First-principles data

Formula & Space group & Case & Theory & Remark & Result \\
\hline
orthorhombic Ag$_3$Cu$_3$Sn$_2$ & No. 38 & - & PET-OMat-S (machine-learned potential) & without LO-TO splitting & highest zone-center phonon 178 cm-1 \\
monoclinic NaCrTeS$_4$ & No. 10 & - & PET-OMat-S (machine-learned potential) & - & formation energy -0.5 eV/atom \\
hexagonal In$_3$CuS$_3$Te$_2$ & No. 189 & - & DFT-PBE & - & density of states within about 0.2 eV of the Fermi level 0.311 states/eV per atom \\
rhombohedral ordered Mg$_{0.4}$Zn$_{0.6}$O & No. 160 & - & DFT-PBEsol & - & lattice constant a 3.227 Å; lattice constant c 39.37 Å; density 4.557 g/cm³; mean distance to the nearest neighbour 1.971 Å; shortest distance from O to its first shell of neighbours 1.964 Å; longest distance from O to its first shell of neighbours 1.981 Å \\
WMoSe4 & - & sheet & HSE03 & - & electron affinity 3.7 eV \\
orthorhombic BAlAsSb & No. 25 & +1% [010] uniaxial strain & DFT-PBEsol & - & longest distance from As to its first shell of neighbours 2.438 Å; mean transverse strain -0.210 % \\
CdMgSTe & P3m1 & - & DFT-PBEsol & - & volume 28 Å³/atom \\
monoclinic ordered NaTa$_{0.5}$Nb$_{0.5}$O$_3$ & No. 6 & - & DFT-PBEsol & - & density 5.599 g/cm³; mean distance to the nearest neighbour 2.045 Å; lattice constant a 3.956 Å; lattice constant b 7.861 Å; lattice constant c 3.965 Å; β of the conventional cell 90.29 ° \\